DFT-r2SCAN predicts that the Ti₃NbC₄ (1 0 0) surface (space group Pm3̄m, cubic) (slab: large) has a ΔE_ads(OH) at the r²SCAN level of -0.09 eV. a learned potential, on slabs that it relaxed and DFT didn't gives SrLaCuSe₃ (space group Pnma, orthorhombic) an average surface energy of the equilibrium crystal shape from slabs relaxed with a machine-learned potential rather than DFT of 0.66 J/m^2, an area fraction of the dominant facet family in the Wulff shape (MLIP-relaxed slabs, no DFT relaxation) of 40 %, an equilibrium crystal shape (ECS) flatness (slabs relaxed by ML potential, not DFT) of 1.24, a Wulff shape elongation (MLIP-relaxed slabs, no DFT relaxation) of 1.04 and a Wulff shape sphericity (MLIP-relaxed slabs, no DFT relaxation) of 0.91. DFT-r2SCAN gives the KBa₄O₄ (0 0 1) surface (space group I4/m, tetragonal) a surface energy of 0.3 J/m^2. G0W0@r2SCAN (with r2SCAN's spin-orbit coupling added) predicts that Sr3LaSbTe2Se (space group R3m) has a theoretical direct bandgap E_g,dir (G0W0 with SOC) of 1.93 eV and a theoretical energy of the minimum direct gap above E_g in G₀W₀ with SO coupling of 0.50 eV. DFT-HSE06 predicts that Cu3Zn2SbO6 (space group C2/m) has a formation energy of -1.1 eV/atom. DFT-r2SCAN gives a (0 0 1)-oriented surface of Ta₂O₅ (tantalum pentoxide) (space group C2/c, monoclinic) a r2SCAN E_ads(H₂, molecular) of -0.13 eV. DFT-PBEsol gives LiMgCu₄ (space group F4̄3m, cubic) a total magnetic moment per atom of 0.0 μ_B/atom. DFT-HSE06 gives In₄Hf₃O₁₂ (space group P1̄, triclinic) a theoretical bandgap of 4.3 eV.